Computed values

The (Fe_i–Au_Si) defect complex in diamond cubic Si (Fd-3m) (charge +1, spin 1, about Cs symmetry, nucleus: Au with 4 Si at 2.33 to 2.49 Å and 1 Fe at 2.59 Å, part of the defect, 2.59 Å from the atom with the most spin) was studied in HSE06 hybrid DFT (remark: transition-metal guests' couplings missed their lab check; may be spin-contaminated; the orbital term is left out, and may be large), where its ¹⁹⁷Au principal hyperfine coupling constant of smallest magnitude equals 15.1 MHz, its A(¹⁹⁷Au) principal value (second largest in magnitude) equals 29.9 MHz, its A(¹⁹⁷Au) principal value (largest in magnitude) equals 32.7 MHz and its ¹⁹⁷Au isotropic hyperfine constant, core-polarization contribution equals 4.48 MHz.

Within HSE06 hybrid DFT, Co on Y's site in cubic Y2O3 (Ia-3) (in its lowest form at each charge) (remark: not checked against measurements) is found to have an Ω_rel for q = -1 with E_F at the valence-band maximum of -5.4 Å3 and a relaxation volume (charge state -1, electron reservoir at the CBM) of -10.1 Å3.

The reaction Hf* + 4 F* + 4 SiH4(g) → Hf vacancy + HfH4(g) + 4 SiH3F(g) at a top Hf atom (originally bonded to 6 F; already out on the surface, 6.3 Å from its lattice site) on fluorinated m-HfO2(-111), F areal density 18.3 × 10¹⁴ cm⁻² (in a rebuilt form of the surface, 1.31 nm² cell) was studied in ωB97M-V//r2SCAN+rVV10 (remark: r2SCAN+rVV10 missed its lab check on which materials etch; the last uptake includes an O atom's return to its site; the surface has many rebuilt forms, and lower ones may exist; the surface is metastable, as it has a lower form), where its overall energy of reaction per atom etched equals 7.19 eV.

The reaction Ga(OCH3)2* + F* + CH3OH(g) → Ga(OCH3)3* + HF(g) at a top Ga atom (originally bonded to 3 N and 3 F) on GaN(0001) with 75 % F coverage relative to top-layer Ga (1.40 nm² cell) was studied in rev-vdW-DF2//r2SCAN+rVV10 (remark: not checked against measurements; a state may be metastable; the polar slab has an unscreened field), where its reaction energy of ligand uptake equals -0.10 eV.

Within DFT-LDA, a bilayer of ZrSSe (S-Zr-Se from the bottom) in AbC CaB stacking (sites lettered from the bottom, anions in capitals) (remark: not checked against measurements) is found to have a ΔE relative to AbC AbC stacking of 79.83 meV per unit cell, a van der Waals gap (distance between facing atomic planes) of 3.384 Å and a dipole potential step (upper vacuum relative to lower vacuum) of -179.4 mV.

cleavage of the Si–O bond of a Si(OH)2-O unit in the ring cluster Si(OH)2O(SiH2O)4 (modelling SiO2) by H2F3⁻ in aqueous solution (3 further explicit waters, etchant at 1 mol/L, associative path) was studied in r2SCAN-D4/SMD//B3LYP-D4 (remark: this method missed its lab check), where its Gibbs free energy of the reactant complex relative to the separated reactants at 25 °C equals -3.3 kJ mol⁻¹, its activation free energy ΔG‡ from the isolated reactants to TS1 at 25 °C (H transfer with formation of the Si-F bond) equals 29.8 kJ mol⁻¹, its G(adduct intermediate) − G(separated reactants) at 25 °C equals 14.5 kJ mol⁻¹, its Gibbs free energy of TS2 (Si–O bond cleavage with 2 H transfers) relative to the separated reactants at 25 °C equals 26.9 kJ mol⁻¹ and its ΔG(separated reactants → product complex) at 25 °C equals -10.7 kJ mol⁻¹.

Within rev-vdW-DF2, the band of the bend of OH bonded to two Hf (the highest in wavenumber of 5 such; one mode per cell) at the reacting site before the step O-HfCl3* + H2O → O-HfCl2(OH)* + HCl (earlier: HfCl4 binds at O-H and loses Cl as HCl) on amorphous HfO2 with 6.7 OH per nm² (1.2 nm² cell) (remark: such values missed their lab check in r2SCAN+rVV10; one small patch, and a learned potential made the glass) is found to have a harmonic frequency of 1282 cm⁻¹.

Diffusion of oxygen-site sulfur via oxygen vacancies in tetragonal GeO2 (path: the lowest for long-range travel, charge 0) was studied in r2SCAN meta-GGA (remark: not checked against measurements), where its migration barrier equals 3.61 eV.

B on Al's site next to Hf on Al's site in wurtzite AlN (P63mc) (charge 0, spin 1/2, about C1 symmetry, nucleus: Al with 4 N at 1.87 to 1.89 Å, 3.06 Å from the atom with the most spin) was studied in HSE06 hybrid DFT (remark: the isotropic part lacks core polarization), where its principal ²⁷Al hyperfine coupling of smallest magnitude equals 34.7 MHz, its ²⁷Al principal hyperfine constant A_ii (middle in magnitude) equals 35.4 MHz and its ²⁷Al principal hyperfine constant A_ii (largest in magnitude) equals 36.0 MHz.

h-BN-like ZnO with 25% Ca substitution on the cation sublattice, layers constrained to be planar (clamped to the wurtzite phase's (0001) plane at +2% biaxial strain, one quasi-random Zn36Ca12O48 cell) was studied in HSE06 on r2SCAN+rVV10 geometries (remark: not checked against measurements), where its top of the valence band relative to that in the wurtzite film after aligning at the anion sites equals 0.02 eV and its energy of the lowest unoccupied state measured from the wurtzite film's, with the anions as the common reference equals 0.28 eV.

(CH3)2NNH2* → N(CH3)2* + NH2* on CO-precovered Ir(111) (7.8 CO/nm²) (1.03 nm² cell) was studied in rev-vdW-DF2 (remark: this method missed its lab check on clean surfaces' barriers; the layer rearranges into a higher form than its reference, and a lower one may exist; any barrier to entering the layer is left out), where its transition-state energy referenced to the vapor-phase reactant equals -0.43 eV.

the gas-phase ligand exchange Ir(hfac)(CO)2 + BH3 → IrH(CO)2 + BH2OC(CF3)(CHC(CF3)(O)) (hfac: hexafluoroacetylacetonate) was studied in r2SCAN-D4//ωB97X-D3(BJ) (remark: not checked against measurements), where its enthalpy change at 298 K from the separated reactants to the singlet activated complex of step 2 of 2 equals -41.8 kJ mol⁻¹.